Crystal & Symmetry & System & Theory & Remark & Result \\
\hline
Si(100)-(2×1) with two H per dimer, one on each dimer atom & - & reaction Si-H* + HfCl4 → Si-HfCl3* + HCl, in-plane cell area 1.18 nm², pressure of the gas 10 Pa & transition-state theory on optB88-vdW//r2SCAN+rVV10 & r2SCAN+rVV10 missed its lab check on sticking probabilities; with estimated vibrations & log10 of the net turnover frequency in s⁻¹ at 150 °C, neglecting competing reactions -14.8; log10 of the net turnover frequency in s⁻¹ at 250 °C, neglecting competing reactions -12.0; log10 of the net turnover frequency in s⁻¹ at 350 °C, neglecting competing reactions -10.2; log10 of the net turnover frequency in s⁻¹ at 450 °C, neglecting competing reactions -8.8 \\
isolated Ga⁰–Hg⁰ atom pair & - & state: lowest found, energy reference: free atoms & scalar-relativistic LDA & not checked against measurements & interatomic potential energy U(r) at r = 0.8 Å 520.9 eV; interatomic potential energy U(r) at r = 0.9 Å 322.6 eV; interatomic potential energy U(r) at r = 1 Å 204.1 eV; interatomic potential energy U(r) at r = 1.1 Å 128.8 eV; interatomic potential energy U(r) at r = 1.2 Å 81.66 eV; interatomic potential energy U(r) at r = 1.3 Å 51.79 eV \\
InGaZnO₄ (amorphous, low density, 5.24 g/cm³) & - & In atom (bonded to 5 O; 3.29 Å from the defect) at an O vacancy (charge +2; the missing O was bonded to 1 In, 1 Ga and 1 Zn; nearest metals In at 2.2 Å, Zn at 2.7 Å, Ga at 2.8 Å, Zn at 3.0 Å and Zn at 3.2 Å) & HSE06 on r2SCAN geometries & such values missed their lab check, which had only other elements; a learned potential made the glass & ¹¹⁵In nuclear quadrupole coupling constant (C_Q) -199 MHz \\
LiTaO3 & R3c & LiNbO3-type structure, in shear on (0001) along [1-100], other stresses relaxed & DFT (r2SCAN) & - & Ta-O bond length (most elongated bond of this type) under a shear strain of 14% 2.401 Å; Ta-O bond length (most elongated bond of this type) under a shear strain of 15.8% 2.463 Å; Ta-O bond length (most elongated bond of this type) under a shear strain of 17.5% 2.532 Å \\
zinc-blende Si₀.₅Ge₀.₅ & F4̄3m & Ta(Si) defect, ordered compound, not a random alloy, M_tot(q = 0) = 1 μB, M_tot(q = -1) = 2 μB & HISS & such values missed their lab check & photon energy of vertical emission on electron capture at charge 0, if radiative 0.50 eV; vertical absorption energy for exciting an electron from the defect at charge -1 to the conduction band 0.56 eV; vertical optical emission energy, defect to valence band, charge -1 before capture 0.79 eV; vertical photoionisation energy for hole release from charge state 0 0.86 eV \\
1H-MoTe₂ monolayer, free-standing, with one top-side Te point vacancy and one K atom & - & relaxed adsorption geometry, approach from above, periodic sheet of 62 atoms & HSE06+rVV10 on r2SCAN+rVV10 geometries & - & HOMO energy referenced to vacuum at the atom-bearing face -4.70 eV; lowest unoccupied eigenvalue aligned to the electrostatic vacuum potential on the atom's side -3.50 eV \\
gaseous TaF5(thf) & - & name: pentafluoro(tetrahydrofuran)tantalum & ωB97M-V without VV10//ωB97X-D3(BJ) & not checked against measurements & static electronic polarizability (αxx + αyy + αzz)/3 13.4 Å^3 \\
amorphous 3:1:2 indium-gallium-zinc oxide & - & In atom (bonded to 5 O; to 6 O without the defect; 2.52 Å from the defect) at an O vacancy (charge 0; the missing O was bonded to 1 In, 1 Ga and 2 Zn; nearest metals Ga at 1.8 Å, Zn at 1.9 Å, Zn at 2.4 Å, In at 2.5 Å and In at 3.4 Å) & LAK on r2SCAN geometries & such values missed their lab check, which had only other elements; a learned potential made the glass & ¹¹⁵In nuclear quadrupole coupling constant (C_Q) 330 MHz \\
H₂O on an initially clean (110) surface of GaP & - & 0.80 intact molecules per nm² & r2SCAN+rVV10 & this method missed its lab check & adsorption energy, negative when adsorption is favourable -1.09 eV \\
cubic ordered In₀.₇₅Al₀.₂₅As & P4̄3m & Ge(As) defect, ordered alloy & r2SCAN+rVV10 & - & unpaired electron count at charge 0 1; unpaired electron count at charge -1 0.0; Ge site-projected magnetic moment inside the PAW augmentation sphere, defect charge 0 0.17 μ_B \\
clean p(2×2)-reconstructed Ge(100) surface with buckled dimers & - & etch step CH3F(g) → CH3 (on 1 Ge) + F (on 1 Ge) (CH3F breaking its C-F bond), lateral cell area of 1.28 nm² & r2SCAN+rVV10 & not checked against measurements & adsorption energy before reaction (negative if bound) -0.42 eV; energy change from the separated reactants to the product -2.31 eV \\
amorphous Ta₂O₅ with 4.7 OH/nm² & - & H2 adsorbed on a full inhibitor layer of acetic acid (bound by AcOH + OH* → C2H3O2* + H2O; 3.9 per nm²), lateral cell area: 1.27 nm² & ωB97M-V//r2SCAN+rVV10 & r2SCAN+rVV10 missed its lab check on layers' densities and losses; one patch of a glass that a learned potential made; the reference surface relaxed to a lower form; the slab has a lower form & molecular adsorption energy, E(surface + molecule) − E(surface) − E(molecule) -0.11 eV \\
[Cr(C₂H₃O₂)(H₂O)₅]²⁺ complex in water & - & octahedral, quartet, ligand bound by 1 carboxyl O; ligand, in any protonation state: acetate & B3LYP-D4/C-PCM with no outer waters & - & Cr–O(carboxyl) bond length 1.920 Å; shortest Cr–O(aqua) bond length 1.976 Å; maximum Cr–O distance to coordinated water 2.035 Å \\
NiCl₂ (101̄4) surface & - & reaction Ni* + 2 Cl* + Hacac(g) → Ni vacancy + NiCl(acac)(g) + HCl(g) at a top Ni atom (originally bonded to 5 Cl), lateral cell area of 1.44 nm² & HSE06-D3(BJ)//r2SCAN+rVV10 & r2SCAN+rVV10 missed its lab check on which materials etch & overall ΔE per removed atom 3.03 eV \\
SF₆ on an initially clean (110) surface of RuAl & - & 1.00 intact molecules per nm² & r2SCAN+rVV10 & at best metastable, as a reacted form is lower in r2SCAN+rVV10 & net atoms-in-molecules (Bader) charge on the adsorbate -0.07 e; work function change upon adsorption -0.17 eV \\
the reaction Mo(NH)I2* + H* → Mo(NH)I* + HI* on Mo/N-terminated β-Mo2N(001) & - & - & harmonic transition-state theory on optB88-vdW//rev-vdW-DF2 & the same calculation in rev-vdW-DF2 missed its lab check on barriers; the program warned about an electronic state; only an estimate, as no saddle converged & log10(kf/s⁻¹) at 200 °C, per site at unit coverages -10.4; log10(kf/s⁻¹) at 300 °C, per site at unit coverages -6.3; log10(kf/s⁻¹) at 400 °C, per site at unit coverages -3.3; log10 of the reverse rate constant in s⁻¹ at 300 °C, per site at unit coverages 9.2 \\
gas-phase dissociation InMeF → InMe + F & - & - & ωB97M-V//ωB97X-D3(BJ) & not checked against measurements & bond dissociation energy at 0 K 3.64 eV \\
N_O defect in a-In-Zn-O (In/Zn = 1/1) & - & O site originally coordinated by Zn (1.93 Å) and three In (2.11, 2.13 and 2.62 Å) & HISS & a learned potential made the glass; not checked against measurements, and a related check on crystals missed; one site in one model & ΔE for filling V_O with ½N₂ (q = 0 → -1, EF = E_CBM, negative if favorable) 0.17 eV; ΔE for filling V_O with ½N₂ (q = +2 → -1, EF = E_CBM, negative if favorable) -0.45 eV \\
cubic BN & - & vacancy-assisted diffusion of substitutional gallium on boron sites, path: the lowest for long-range travel, charge -3 & DFT (r2SCAN) & a rival form or path lies close; not checked against measurements & diffusion barrier at -1.5% volume change under isotropic (hydrostatic) strain 3.312 eV; diffusion barrier at +1.5% volume change under isotropic (hydrostatic) strain 3.290 eV; lowest migration barrier over all orientations under -2% biaxial strain in the (001) plane 3.095 eV; lowest migration barrier over all orientations under +2% biaxial strain in the (001) plane 3.086 eV; Em under [110] uniaxial stress at -1% strain (most favourable orientation) 3.287 eV; Em under [110] uniaxial stress at +1% strain (most favourable orientation) 3.263 eV \\
PtCl2 adsorbed on Si-terminated PtSi(011) (axes b < a < c) & - & - & r2SCAN+rVV10//rev-vdW-DF2 & the same calculation in rev-vdW-DF2 missed its lab check & surface binding energy of the adsorbate, Eb (negative if bound) -4.82 eV; ΔEf (vs. Pt(s), HCl(g), H₂(g)) -1.92 eV \\
AlMe3 adsorbed on amorphous Si3N4 with 4.3 F and 4.3 NH per nm² & - & 0.86 intact molecules per nm² & rev-vdW-DF2//r2SCAN+rVV10 & not checked against measurements; one small patch, and a learned potential made the glass; counts from the monomer, though the vapour can be largely dimers; the surface is metastable, as it has a lower form & adsorption energy, negative when adsorption is favourable -0.92 eV \\
bare Cu(111) & - & N atom (in N2; bonded to N, and to Cu of the surface) of reacted N2O (split into N2 (on Cu) and O (on Cu)), coverage 1.14 per nm² & r2SCAN+rVV10 & other products may be lower & bonded N–N distance 1.10 Å; length of the N-Cu bond to the substrate 2.00 Å; vertical offset Δz from the highest non-H atom of the pre-adsorption surface 2.1 Å \\
*CH₂C(CH)CH₂ + *O → *CH₂C(C)CH₂ + *OH on Ru(101̄1) & - & - & r2SCAN+rVV10//rev-vdW-DF2 & not checked against measurements & reaction energy at infinite separation of the adsorbed species -0.05 eV \\
trigonal Nb₂N & P3̄1m & vacancy-assisted tungsten migration, Nb-site species + V_Nb pair, chemical-potential range cut off by elemental precipitation or spontaneous vacancies, stability against other compounds not imposed & PBEsol on r2SCAN geometries & the same calculation in r2SCAN missed its lab check; diffusion in real samples may be far faster & Ea for diffusion, equilibrium cv, Nb-rich 6.73 eV; Ea for diffusion, equilibrium cv, N-rich 5.12 eV \\